We ran PET-OMAD-S (machine-learned potential) on TiIrRhCu (F-43m, No. 216) and found that its cell volume per atom is 13.4 Å³/atom.